{"compound": "Ti2Pd2Au3", "space_group": "C2/m", "method": "r²SCAN", "n(Ti 3d) per atom summed over filled states": 2.8, "band center ε_3d − E_F of occupied Ti states [eV]": -2.37, "n(Pd 4d) per atom summed over filled states": 9.3, "band center ε_4d − E_F of occupied Pd states [eV]": -3.46, "n(Au 5d) per atom summed over filled states": 9.6, "band center ε_5d − E_F of occupied Au states [eV]": -5.29}
{"compound": "barium nickel zinc germanide Ba2NiZn3Ge4", "space_group": "#115", "method": "r²SCAN", "n(Ge 4s) per atom summed over filled states": 1.7, "band center ε_4s − E_F of occupied Ge states [eV]": -8.28, "n(Ge 4p) per atom summed over filled states": 3.6, "band center ε_4p − E_F of occupied Ge states [eV]": -2.57}
{"compound": "lanthanum indium sulfide LaIn2S4", "space_group": "#63", "method": "r²SCAN", "n(La 5d) per atom summed over filled states": 1.7, "n(La 4f) per atom summed over filled states": 0.2, "band center ε_4f − E_F of occupied La states [eV]": -3.25, "n(In 5s) per atom summed over filled states": 1.1, "band center ε_5s − E_F of occupied In states [eV]": -6.06, "n(In 5p) per atom summed over filled states": 1.4}
{"compound": "barium arsenide Ba5As4", "space_group": "#64", "method": "r2SCAN+rVV10", "n(Ba 5p) per atom summed over filled states": 6.0, "VBM-referenced center of mass of the occupied Ba 5p partial DOS [eV]": -13.44, "n(As 4s) per atom summed over filled states": 1.8, "VBM-referenced center of mass of the occupied As 4s partial DOS [eV]": -9.41, "n(As 4p) per atom summed over filled states": 4.7, "VBM-referenced center of mass of the occupied As 4p partial DOS [eV]": -1.44}
{"compound": "scandium nickel aluminum silicide Sc2NiAl4Si2", "space_group": "#139", "method": "r²SCAN", "n(Sc 3d) per atom summed over filled states": 2.0, "band center ε_3d − E_F of occupied Sc states [eV]": -2.22, "n(Ni 3d) per atom summed over filled states": 8.9, "band center ε_3d − E_F of occupied Ni states [eV]": -3.30, "n(Al 3p) per atom summed over filled states": 2.2, "band center ε_3p − E_F of occupied Al states [eV]": -4.69}
{"compound": "C10H14N8O2", "space_group": "#2", "method": "r2SCAN+rVV10", "n(C 2p) per atom summed over filled states": 2.3, "VBM-referenced center of mass of the occupied C 2p partial DOS [eV]": -5.99, "n(H 1s) per atom summed over filled states": 0.5, "VBM-referenced center of mass of the occupied H 1s partial DOS [eV]": -7.27, "n(O 2p) per atom summed over filled states": 5.0, "VBM-referenced center of mass of the occupied O 2p partial DOS [eV]": -4.45}
{"compound": "Sn2SeS", "space_group": "Pmc21", "method": "r2SCAN+rVV10", "n(Sn 5s) per atom summed over filled states": 1.8, "VBM-referenced center of mass of the occupied Sn 5s partial DOS [eV]": -5.99, "n(Sn 5p) per atom summed over filled states": 1.8, "n(Se 4p) per atom summed over filled states": 4.5, "VBM-referenced center of mass of the occupied Se 4p partial DOS [eV]": -3.14, "n(S 3p) per atom summed over filled states": 4.6}
{"compound": "GdHIF", "space_group": "#166", "method": "r2SCAN+rVV10", "n(I 5p) per atom summed over filled states": 5.2, "VBM-referenced center of mass of the occupied I 5p partial DOS [eV]": -1.59, "n(F 2p) per atom summed over filled states": 5.5, "VBM-referenced center of mass of the occupied F 2p partial DOS [eV]": -5.80}
{"compound": "cesium gold telluride CsAuTe", "space_group": "#51", "method": "r2SCAN+rVV10", "n(Te 5p) per atom summed over filled states": 4.8, "VBM-referenced center of mass of the occupied Te 5p partial DOS [eV]": -1.94}
{"compound": "Ga9Tl3O2S13", "space_group": "#174", "method": "r²SCAN", "n(Ga 4p) per atom summed over filled states": 1.3, "VBM-referenced center of mass of the occupied Ga 4p partial DOS [eV]": -4.27, "n(O 2p) per atom summed over filled states": 4.9, "VBM-referenced center of mass of the occupied O 2p partial DOS [eV]": -4.17, "n(S 3p) per atom summed over filled states": 4.6, "VBM-referenced center of mass of the occupied S 3p partial DOS [eV]": -2.14}
{"compound": "intermetallic Ta6NbAl", "space_group": "#65", "method": "r²SCAN", "n(Ta 5d) per atom summed over filled states": 4.0, "band center ε_5d − E_F of occupied Ta states [eV]": -1.81, "n(Nb 4d) per atom summed over filled states": 4.5, "band center ε_4d − E_F of occupied Nb states [eV]": -1.72, "n(Al 3p) per atom summed over filled states": 2.4, "band center ε_3p − E_F of occupied Al states [eV]": -2.81}
{"compound": "intermetallic LaRhBi2", "space_group": "#139", "method": "r2SCAN+rVV10", "n(La 5d) per atom summed over filled states": 2.1, "n(La 4f) per atom summed over filled states": 0.2, "band center ε_4f − E_F of occupied La states [eV]": -1.70, "n(Rh 4d) per atom summed over filled states": 8.4, "band center ε_4d − E_F of occupied Rh states [eV]": -2.53, "n(Bi 6s) per atom summed over filled states": 1.7}